Calculated properties

formula & symmetry & system & functional & remark & result \\
\hline
Ca$_2$PdNi$_3$As$_4$ & P$\bar{4}$m2, tetragonal & In-on-Pd substitution, 1 in 4 & r²SCAN & - & density of states within about 0.4 eV of the Fermi level 0.448 states/eV per atom \\
Ta$_3$Ru$_4$Al(110) surface & P4/mmm, tetragonal & 8.6 Å film & r²SCAN & - & surface energy 2.45 J/m2 \\
VNi & P4/mmm, tetragonal & - & HSE & - & calculated band gap 0.00 eV \\
Cu$_4$ZrS$_4$(001) surface & I$\bar{4}$2m, tetragonal & 5.3 Å film & MS0 & doubtful: it includes the strain energy of another functional's geometry & surface energy 0.28 J/m2 \\
Pt$_2$Al$_3$ & P$\bar{3}$m1, trigonal & In-on-Pt substitution, 8.33% In & optB88-vdW & - & density of states within about 0.4 eV of the Fermi level 0.188 states/eV per atom \\
CdCo$_2$F$_6$ & P$\bar{3}$1m, trigonal & - & PBEsol+U & - & largest spin moment on one atom 2.831 μB \\
Sr$_2$Au$_4$CuSi$_3$ & P$\bar{4}$m2, tetragonal & neutral antisite Cu on the Au sublattice (site 1 of 3), 30-atom cell & GGA-PBEsol & - & density of states within about 0.4 eV of the Fermi level 0.355 states/eV per atom \\
HfTaW$_2$Si$_2$ & Fmm2, orthorhombic & - & rev-vdW-DF2 & - & density of states within about 0.4 eV of the Fermi level 0.671 states/eV per atom \\
ScZnSn(010) surface & Pnma, orthorhombic & 8.6 Å film & HSE & - & calculated band gap 0.00 eV \\
ordered CdS$_{0.4}$Se$_{0.6}$ & Cm, monoclinic & neutral vacant Se site (site 2 of 3), 30-atom cell, from the pure elements & GGA-PBEsol & - & formation energy 2.57 eV \\
MgZn$_5$SSe$_5$ & Pm, monoclinic & I-on-Se substitution (site 5 of 5), 1 in 10 & HSE & - & calculated widest gap near the Fermi level 2.331 eV; calculated gap between filled and empty levels 0.000 eV \\
Lu$_2$Si$_2$O$_7$ & P4$_1$2$_1$2, tetragonal & neutral vacant O site (site 3 of 4), 44-atom cell, from the pure elements & HSE & - & formation energy 5.96 eV \\